TlFe(SeO4)2 (#147)
functional: r2SCAN meta-GGA
volume: 15.4 Å^3/atom

SrZr2N2I4 (#11)
functional: HSE06 hybrid DFT
calculated band gap: 2.15 eV